{"compound": "Ba8IrO2", "space_group": "C2/m", "system": "(22-1) surface", "method": "r²SCAN+rVV10", "E_vac − EF [eV]": 2.34}